Crystal, Space group, System, Method, Remark, Result
monoclinic Cu2InGa4, C2/m, (100)-plane biaxial strain: +3%, r2SCAN meta-GGA, -, lattice constant a 8.067 Å; lattice constant b 5.260 Å; lattice constant c 6.313 Å; density 6.941 g/cm³; mean distance to the nearest neighbour 2.546 Å; shortest distance from Ga to its first shell of neighbours 2.480 Å
trigonal RuNiAl, P3m1, -, r2SCAN meta-GGA, doubtful; without LO-TO splitting, highest zone-center phonon 372 cm⁻¹